{"formula": "the gas-phase ligand exchange SnH3Cl + SiH4 → SnH4 + SiH3Cl", "xc": "ωB97X-D3(BJ)", "entropy change of the reaction at 298 K and 1 bar [J/(mol K)]": -1.3, "zero-point energy correction to the reaction enthalpy [kJ mol⁻¹]": -0.8}
{"formula": "the gas-phase ligand exchange BBr3 + Al(CH3)2Cl → BBr2Cl + Al(CH3)2Br", "xc": "ωB97X-D3(BJ)", "entropy change of the reaction at 298 K and 1 bar [J/(mol K)]": 8.2, "zero-point energy correction to the reaction enthalpy [kJ mol⁻¹]": 0.7}
{"formula": "gas-phase ligand exchange SiH(N(CH3)2)3 + Al(CH3)3 → SiH(CH3)(N(CH3)2)2 + Al(N(CH3)2)(CH3)2", "xc": "ωB97X-D3(BJ)", "entropy change of the reaction at 298 K and 1 bar [J/(mol K)]": 7.6, "zero-point energy correction to the reaction enthalpy [kJ mol⁻¹]": 4.4}
{"formula": "protonolysis reaction Zn(C2H5)(NH2)(g) + NH3(g) → Zn(NH2)2(g) + C2H6(g)", "xc": "ωB97X-D3(BJ)", "entropy change of the reaction at 298 K and 1 bar [J/(mol K)]": -12.6, "zero-point energy correction to the reaction enthalpy [kJ mol⁻¹]": 2.3}
{"formula": "W(CO)5 + PH3 → WH(PH2)(CO)5 (gas phase, oxidative addition)", "xc": "ωB97X-D3(BJ)", "remark": "a species has a lower, rearranged form", "entropy change of the reaction at 298 K and 1 bar [J/(mol K)]": -134.3, "zero-point energy correction to the reaction enthalpy [kJ mol⁻¹]": 3.0}
{"formula": "gas-phase oxidative addition MoHCp(CO)2 + CH3CH2I → MoH(C2H5)CpI(CO)2", "xc": "ωB97X-D3(BJ)", "entropy change of the reaction at 298 K and 1 bar [J/(mol K)]": -188.7, "zero-point energy correction to the reaction enthalpy [kJ mol⁻¹]": 6.7}
{"formula": "protonolysis reaction Sn(CH3)3(OH)(g) + H2O(g) → Sn(CH3)2(OH)2(g) + CH4(g)", "xc": "ωB97X-D3(BJ)", "entropy change of the reaction at 298 K and 1 bar [J/(mol K)]": -15.1, "zero-point energy correction to the reaction enthalpy [kJ mol⁻¹]": 2.5}
{"formula": "gas-phase ligand exchange between NbI5 and SiH(CH3)3 to form NbHI4 and SiI(CH3)3", "xc": "ωB97X-D3(BJ)", "entropy change of the reaction at 298 K and 1 bar [J/(mol K)]": 9.0, "zero-point energy correction to the reaction enthalpy [kJ mol⁻¹]": 0.9}
{"formula": "gas-phase oxidative addition Rh(acac)(cod) + N2H4 → Rh(acac)(NH2)2(cod)", "case": "acac: acetylacetonate, cod: 1,5-cyclooctadiene", "xc": "ωB97X-D3(BJ)", "entropy change of the reaction at 298 K and 1 bar [J/(mol K)]": -169.8, "zero-point energy correction to the reaction enthalpy [kJ mol⁻¹]": 1.8}
{"formula": "protonolysis reaction Ni(CH3O)Cl(g) + CH3OH(g) → Ni(CH3O)2(g) + HCl(g)", "xc": "ωB97X-D3(BJ)", "entropy change of the reaction at 298 K and 1 bar [J/(mol K)]": -22.5, "zero-point energy correction to the reaction enthalpy [kJ mol⁻¹]": -11.0}
{"formula": "protonolysis reaction Nb(CH3O)5(g) + HI(g) → Nb(CH3O)4I(g) + CH3OH(g)", "xc": "ωB97X-D3(BJ)", "entropy change of the reaction at 298 K and 1 bar [J/(mol K)]": 9.3, "zero-point energy correction to the reaction enthalpy [kJ mol⁻¹]": 14.1}
{"formula": "ligand-exchange channel of the gas-phase Nb(CH3O)5 + SiH3N(CH3)2 reaction leading to Nb(N(CH3)2)(CH3O)4 + SiH3OCH3", "xc": "ωB97X-D3(BJ)", "entropy change of the reaction at 298 K and 1 bar [J/(mol K)]": -8.4, "zero-point energy correction to the reaction enthalpy [kJ mol⁻¹]": -0.2}
{"formula": "gas-phase abstraction Ru(Me-amd)2(CO)2 + OH → Ru(CH3NC(CH2)NCH3)(Me-amd)(CO)2 + H2O", "case": "Me-amd: N,N'-dimethylacetamidinate", "xc": "ωB97X-D3(BJ)", "entropy change of the reaction at 298 K and 1 bar [J/(mol K)]": 4.3, "zero-point energy correction to the reaction enthalpy [kJ mol⁻¹]": -2.0}
{"formula": "gas-phase addition reaction Ir[MeC(NMe)2](CO) + H2O → IrH[MeC(NMe)2](OH)(CO)", "case": "Me-amd: N,N'-dimethylacetamidinate", "xc": "ωB97X-D3(BJ)", "entropy change of the reaction at 298 K and 1 bar [J/(mol K)]": -162.4, "zero-point energy correction to the reaction enthalpy [kJ mol⁻¹]": 5.4}
{"formula": "gas-phase ligand exchange Ti(N(CH3)2)2Cl2 + Si2H6 → TiH(N(CH3)2)Cl2 + CH3N(CH3)SiH2SiH3", "xc": "ωB97X-D3(BJ)", "entropy change of the reaction at 298 K and 1 bar [J/(mol K)]": 31.3, "zero-point energy correction to the reaction enthalpy [kJ mol⁻¹]": -0.5}
{"formula": "gas-phase ligand exchange ZnCl2 + Al(N(CH3)2)3 → Zn(N(CH3)2)Cl + Al(N(CH3)2)2Cl", "xc": "ωB97X-D3(BJ)", "entropy change of the reaction at 298 K and 1 bar [J/(mol K)]": 38.7, "zero-point energy correction to the reaction enthalpy [kJ mol⁻¹]": -1.0}
{"formula": "protonolysis reaction WO2(CH3O)Cl(g) + CH3OH(g) → WO2(CH3O)2(g) + HCl(g)", "xc": "ωB97X-D3(BJ)", "entropy change of the reaction at 298 K and 1 bar [J/(mol K)]": -20.2, "zero-point energy correction to the reaction enthalpy [kJ mol⁻¹]": -10.6}
{"formula": "the gas-phase reaction [Ca(NH2)2]2 → 2 Ca(NH2)2", "xc": "PBE0-D3(BJ)", "remark": "not checked against measurements", "entropy change of the reaction at 298 K and 1 bar [J/(mol K)]": 188}
{"formula": "gas-phase ligand exchange Ti(N(CH3)2)4 + Al(CH3)2Cl → Ti(N(CH3)2)3Cl + Al(N(CH3)2)(CH3)2", "xc": "ωB97X-D3(BJ)", "entropy change of the reaction at 298 K and 1 bar [J/(mol K)]": -13.5, "zero-point energy correction to the reaction enthalpy [kJ mol⁻¹]": 4.9}
{"formula": "gas-phase abstraction Al(CH3CH(CH3)O)(CH3)2 + CF3 → Al(CH3CH(CH3)O)(CH2)(CH3) + CHF3", "xc": "ωB97X-D3(BJ)", "entropy change of the reaction at 298 K and 1 bar [J/(mol K)]": -8.1, "zero-point energy correction to the reaction enthalpy [kJ mol⁻¹]": 1.6}
{"formula": "the gas-phase protolysis Rh(EtCp)(cod) + HI → Rh(cod)I + EtCpH", "case": "EtCpH: 1-ethylcyclopentadiene, cod: 1,5-cyclooctadiene", "xc": "ωB97X-D3(BJ)", "entropy change of the reaction at 298 K and 1 bar [J/(mol K)]": 56.9, "zero-point energy correction to the reaction enthalpy [kJ mol⁻¹]": 10.1}
{"formula": "PtCl2(CO)2 + (CH3)2NNH2 → Pt(CH3N(CH3)NH)Cl(CO)2 + HCl (protonolysis, gas phase)", "xc": "ωB97X-D3(BJ)", "entropy change of the reaction at 298 K and 1 bar [J/(mol K)]": -29.7, "zero-point energy correction to the reaction enthalpy [kJ mol⁻¹]": -12.8}
{"formula": "gas-phase ligand exchange between TiH2Cl2 and SiH4 to form TiH3Cl and SiH3Cl", "xc": "ωB97X-D3(BJ)", "entropy change of the reaction at 298 K and 1 bar [J/(mol K)]": 8.7, "zero-point energy correction to the reaction enthalpy [kJ mol⁻¹]": -2.7}